According to PET-OMAD-S (machine-learned potential), rhombohedral TaNb2N3 in R32 has a formation energy referenced to the P-6m2 phases of TaN and NbN of -3.532 meV/atom.